Relaxed structures from a DFT study of the gas-phase protolysis WO(CH3O)2Cl2 + CH3OH → WO(CH3O)3Cl + HCl

They can include metastable forms and fragments. Learned potentials proposed many of the starting structures.

A free molecule (2 C, 2 Cl, 6 H, 3 O and 1 W atoms, singlet), relaxed in ωB97X-D3(BJ):
14
pbc="F F F"
W 0.995 -0.242 -0.063
C -0.281 0.047 2.682
H -1.092 -0.682 2.516
H -0.666 1.07 2.53
H 0.102 -0.054 3.708
O 0.769 -0.202 1.777
C -0.592 0.165 -2.626
H -1.379 -0.574 -2.401
H -0.331 0.112 -3.693
H -0.955 1.178 -2.385
O 0.556 -0.12 -1.861
Cl 0.635 2.053 0.009
Cl -0.381 -2.115 -0.025
O 2.62 -0.637 -0.167

A free molecule (3 C, 1 Cl, 9 H, 4 O and 1 W atoms, singlet), relaxed in ωB97X-D3(BJ):
18
pbc="F F F"
W 0.061 0.48 -0.15
C -0.322 -1.962 -1.826
H 0.192 -1.621 -2.74
H -1.158 -2.622 -2.101
H 0.393 -2.512 -1.192
O -0.836 -0.853 -1.114
C -2.426 2.235 0.634
H -2.681 3.163 0.099
H -2.004 2.481 1.622
H -3.335 1.627 0.764
O -1.478 1.517 -0.112
C 2.465 -0.93 1.093
H 2.762 -1.984 1.209
H 3.214 -0.4 0.481
H 2.408 -0.454 2.085
O 1.203 -0.881 0.465
Cl 0.451 1.418 1.987
O 1.09 1.298 -1.205

The reactants' complex (3 C, 2 Cl, 10 H, 4 O and 1 W atoms, singlet), relaxed in ωB97X-D3(BJ):
20
pbc="F F F"
W 0.866 0.502 0.545
C 2.446 -0.892 -1.587
H 2.186 -0.27 -2.459
H 3.376 -0.51 -1.135
H 2.589 -1.935 -1.909
O 1.387 -0.845 -0.651
C -1.537 2.259 1.388
H -2.286 1.49 1.635
H -1.74 2.653 0.377
H -1.59 3.08 2.119
O -0.249 1.702 1.414
Cl 0.715 -1.024 2.287
Cl 0.252 1.697 -1.438
O 2.368 1.195 0.825
C -1.495 -1.875 -0.106
H -1.463 -2.238 0.928
H -2.486 -2.077 -0.54
H -0.707 -2.372 -0.691
O -1.267 -0.458 -0.057
H -1.366 -0.083 -0.945
